HfScLuO$_{5}$ (space group Cmc2$_{1}$)
functional: HSE
lattice constant a: 3.970 Å
lattice constant b: 10.55 Å
lattice constant c: 10.79 Å

WMnN$_{2}$ (space group P6$_{3}$/mmc), Mo dopant on a W site ($\mathrm{Mo_{W}}$), 1 out of 8
functional: GGA-PBEsol
lattice constant a: 2.828 Å
lattice constant c: 10.58 Å
mean distance from the doped site to its 6 nearest neighbours: 2.135 Å
change in volume per atom: -0.172 %

CuAl2-type Cr$_{2}$B, Sb dopant on a Cr site ($\mathrm{Sb_{Cr}}$), 1 out of 16
functional: r²SCAN
lattice constant a: 5.181 Å
lattice constant c: 4.282 Å
mean distance from the doped site to its 15 nearest neighbours: 2.622 Å
change in volume per atom: 3.735 %

PtGaSi (space group P4/nmm)
functional: r²SCAN
lattice constant a: 4.126 Å
lattice constant c: 5.862 Å

Ti$_{3}$N (space group R$\bar{3}$c)
functional: r²SCAN
lattice constant a: 5.132 Å
lattice constant c: 14.48 Å

NiRuScSi$_{2}$ (space group I$\bar{4}$m2)
functional: r²SCAN
lattice constant a: 3.859 Å
lattice constant c: 9.810 Å

Sn$_{4}$AgPt$_{3}$Sr$_{2}$ (space group P$\bar{4}$m2), Pd dopant on a Pt site ($\mathrm{Pd_{Pt}}$) (4-fold site), 1 out of 12
functional: r²SCAN
lattice constant a: 4.688 Å
lattice constant c: 10.74 Å
mean distance from the doped site to its 4 nearest neighbours: 2.752 Å
change in volume per atom: 0.116 %

RuTi$_{2}$Sr$_{3}$O$_{9}$ (space group P$\bar{3}$m1), Ba dopant on a Sr site ($\mathrm{Ba_{Sr}}$) (site 2 of 2), 1 out of 6
functional: r²SCAN
lattice constant a: 5.551 Å
lattice constant c: 6.806 Å
mean distance from the doped site to its 12 nearest neighbours: 2.799 Å
change in volume per atom: 1.104 %

Ba3Au4 (space group Immm)
functional: r²SCAN
lattice constant a: 4.427 Å
lattice constant b: 4.736 Å
lattice constant c: 21.24 Å
density: 8.948 g/cm³
mean distance to the nearest neighbour: 3.090 Å
shortest distance between two atoms: 2.792 Å

melilite-type MgBa$_{2}$Ge$_{2}$O$_{7}$, Cl dopant on an O site ($\mathrm{Cl_{O}}$) (next to 1 Ge), 1 out of 14
functional: HSE
lattice constant a: 8.414 Å
lattice constant c: 5.784 Å
mean distance from the doped site to its nearest neighbour: 2.543 Å
change in volume per atom: 4.433 %

Cu$_{3}$AgSr$_{2}$As$_{4}$ (space group C222), Au dopant on a Cu site ($\mathrm{Au_{Cu}}$) (4-fold site), 1 out of 9
functional: r²SCAN
lattice constant a: 6.167 Å
lattice constant b: 6.205 Å
lattice constant c: 10.29 Å
mean distance from the doped site to its 4 nearest neighbours: 2.753 Å
change in volume per atom: 1.164 %

Ti3Zn2N (space group P4132)
functional: r²SCAN
lattice constant a: 6.811 Å
density: 6.061 g/cm³
mean distance to the nearest neighbour: 2.251 Å
shortest distance between two atoms: 2.120 Å

Zn$_{5}$HgS$_{5}$Se (space group P3m1)
functional: r²SCAN
lattice constant a: 3.888 Å
lattice constant c: 19.32 Å

SiGe (space group C2/m)
functional: GGA-PBEsol
lattice constant a: 13.04 Å
lattice constant b: 3.933 Å
lattice constant c: 6.795 Å
density: 3.901 g/cm³
mean distance to the nearest neighbour: 2.382 Å
β of the conventional cell: 100.1 °

Hf$_{5}$Se$_{4}$ (space group I4/m), Br dopant on a Se site ($\mathrm{Br_{Se}}$), 1 out of 12
functional: r²SCAN
lattice constant a: 10.44 Å
lattice constant c: 3.498 Å
mean distance from the doped site to its 6 nearest neighbours: 2.874 Å
change in volume per atom: 0.008 %

AlIn$_{2}$ScN$_{4}$ (space group P2/m), Zn dopant on an Al site ($\mathrm{Zn_{Al}}$), 1 out of 4
functional: r²SCAN
lattice constant a: 5.500 Å
lattice constant b: 3.190 Å
lattice constant c: 5.506 Å
mean distance from the doped site to its 6 nearest neighbours: 2.266 Å
change in volume per atom: 1.092 %

Mo$_{2}$Se$_{3}$Te (space group P3m1)
functional: r2SCAN+rVV10
lattice constant a: 3.366 Å
lattice constant c: 13.37 Å

NiSr$_{2}$Si$_{3}$ (space group Pmm2)
functional: r²SCAN
lattice constant a: 3.943 Å
lattice constant b: 4.720 Å
lattice constant c: 7.147 Å

MgCd3Hg3Te7 (space group Cm), Se substituting for Te (site 2 of 7), 1 in 21
functional: r²SCAN
lattice constant a: 8.010 Å
lattice constant b: 4.624 Å
lattice constant c: 26.47 Å
mean distance from the doped site to its 4 nearest neighbours: 2.711 Å
change in volume per atom: -0.853 %

Zn$_{2}$Hg$_{3}$Te$_{5}$ (space group F222), As dopant on a Te site ($\mathrm{As_{Te}}$) (site 2 of 3), 1 out of 15
functional: r²SCAN
lattice constant a: 6.305 Å
lattice constant b: 6.304 Å
lattice constant c: 32.21 Å
mean distance from the doped site to its 4 nearest neighbours: 2.572 Å
change in volume per atom: -1.700 %

PtSmSi (space group I4$_{1}$md)
functional: GGA-PBEsol
lattice constant a: 4.184 Å
lattice constant c: 14.16 Å
density: 10.01 g/cm³
mean distance to the nearest neighbour: 2.632 Å
shortest distance between two atoms: 2.381 Å

Ni$_{15}$FeMn$_{4}$ (space group P4/mmm), Co dopant on a Ni site ($\mathrm{Co_{Ni}}$) (site 4 of 6), Co doping level: 6.67%
functional: GGA-PBEsol
lattice constant a: 3.492 Å
lattice constant c: 17.56 Å
mean distance from the doped site to its 12 nearest neighbours: 2.470 Å
change in volume per atom: -0.340 %

CaHf3Pd12 (space group P4/mmm)
functional: r²SCAN
lattice constant a: 4.000 Å
lattice constant c: 16.09 Å

Nb$_{2}$C (space group Pnma), W dopant on a Nb site ($\mathrm{W_{Nb}}$) (site 2 of 2), 1 out of 16
functional: r²SCAN
lattice constant a: 10.94 Å
lattice constant b: 3.084 Å
lattice constant c: 4.957 Å
mean distance from the doped site to its 3 nearest neighbours: 2.148 Å
change in volume per atom: -0.971 %